Computed values

When the surface reaction SiCl4* → SiCl3* + Cl* on silicon-terminated tetragonal MoSi2(112) precovered with 8.1 CO/nm² (1.24 nm² of surface per periodic cell) is calculated with rev-vdW-DF2 (remark: the layer has a lower arrangement that the search missed; the surface itself rearranges; counts from the reactant's rearranged layer; the top may be too high, as its layer is in a higher form than the reactant's; may include a further rebuilding of the surface), the breaking Cl-Si bond distance at the TS is 2.13 Å, the magnitude of the TS imaginary frequency with the slab atoms held fixed is 120 1/cm, the net QTAIM charge on the adsorbate in the transition state is -0.10 e and the zero-point energy correction to the forward activation energy is -0.02 eV.